Calculated properties

Calculations on Ta2Nb3W3 (Immm) with r²SCAN yield a bulk modulus B of 227 GPa. Calculations on Ta₂Co₃Ni₃ (Pmmm) with r²SCAN yield a bulk modulus B of 251 GPa. With r2SCAN+rVV10, we obtain for Tl₂ZnSnTe₄ (I4̄2m) a bulk modulus B of 28 GPa. Calculations on CrAs4 (C2/c) with r²SCAN yield a bulk modulus B of 57 GPa. Calculations on BaPbSi₂O₆ (Cmcm) with r²SCAN yield a bulk modulus B of 68 GPa. Calculations on DyIr₃B₂ (P6/mmm) with r²SCAN yield a bulk modulus B of 266 GPa. With r²SCAN, we obtain for SrGeOS (Pbcm) a bulk modulus B of 46 GPa. Calculations on ordered SrIn₀.₇₅Al₀.₂₅ (Pmm2) with r²SCAN yield a bulk modulus B of 29 GPa. With r2SCAN+rVV10, we obtain for SiSeS (Cmmm) a bulk modulus B of 19 GPa. With r²SCAN, we obtain for Tm₂Pt (Pnma) a bulk modulus B of 82 GPa. Calculations on CaPt2ZnGa (I-4m2) with r²SCAN yield a bulk modulus B of 107 GPa. Calculations on InSiS₃ (C2/m) with r2SCAN+rVV10 yield a bulk modulus B of 34 GPa. With r²SCAN, we obtain for Sc₂HfRh₃Ge₃ (Amm2) a bulk modulus B of 167 GPa. Calculations on NaBa₂Cu₃S₅ (C2/m) with r²SCAN yield a bulk modulus B of 53 GPa. With r²SCAN, we obtain for Y₂Ni₄GaGe₃ (P4̄m2) a bulk modulus B of 134 GPa. With r2SCAN+rVV10, we obtain for ordered NiSe₀.₅S₁.₅ (P3̄m1) a bulk modulus B of 61 GPa. Calculations on LaMnCuP₂ (I4̄m2) with r²SCAN yield a bulk modulus B of 90 GPa. With r2SCAN+rVV10, we obtain for C7H14Ag2N4S2 (P-1) a bulk modulus B of 16 GPa. With r²SCAN, we obtain for LaY₃ (P6₃/mmc) a bulk modulus B of 36 GPa. Calculations on TaTe₄I (P1̄) with r2SCAN+rVV10 yield a bulk modulus B of 21 GPa. With r²SCAN, we obtain for Ba₃Ga₂N₄ (C2/c) a bulk modulus B of 77 GPa. Calculations on Ti₆AlSb₂ (P6̄2m) with r²SCAN yield a bulk modulus B of 115 GPa. With r²SCAN, we obtain for Sc₂Ru₅AlSi₂ (P4/mbm) a bulk modulus B of 197 GPa. Calculations on AgZnAl₁₄ (Amm2) with r²SCAN yield a bulk modulus B of 92 GPa.